Simulation summary

We ran r²SCAN on Sn2GeC (P-4m2) (remark: doubtful) and found that its density of states N(E) averaged over approximately EF ± 0.2 eV is 0.095 states/eV per atom.
We ran LDA on ZrTi3Si8 (C222) and found that its average volume per atom is 14.2 A^3/atom.
We ran r²SCAN on SrPtAs (P6_3/mmc) (-2.4% axial strain in the [1-100] direction) and found that its average volume per atom is 23.6 A^3/atom.
When Hf3Bi2S3 (P-62m) is calculated with revPBE, the average volume per atom is 25.0 A^3/atom.
When HgZnSeTe (R3m) is calculated with Stillinger-Weber (force field) (remark: without LO-TO splitting), the maximum zone-center phonon frequency (no LO-TO splitting) is 306 cm⁻¹.
When Li4CaMgSi2 (R3m) is calculated with PBEsol, the density of states N(E) averaged over approximately EF ± 0.2 eV is 0.162 states/eV per atom.
When Si6CSn5 (Cm) is calculated with PBE, the average volume per atom is 22.3 A^3/atom.
When Co3Pd5Ni2 (P3m1) (external pressure of 2.5 GPa) is calculated with EAM (force field), the average volume per atom is 13.0 A^3/atom.
We ran PBEsol on AgCu2Sn (Amm2) (under biaxial strain of +2% in the (100) plane, other dimensions fixed) and found that its density of states N(E) averaged over approximately EF ± 0.2 eV is 0.269 states/eV per atom, its strain energy per atom is 7.998 meV/atom and its half-trace of the in-plane stress tensor (compression negative) is 4.081 GPa.
When In4Al2B2Sb3As5 (P1) is calculated with PET-OMAD-S+D3(BJ) (machine-learned potential), the average volume per atom is 23.9 A^3/atom.
We ran SevenNet-0 (machine-learned potential) on In3AlP3As (Aem2) and found that its average volume per atom is 25.5 A^3/atom.
When InTe (P-6m2) is calculated with PBE+D3(BJ), the E − E(C2/m) is 3.27 meV/atom.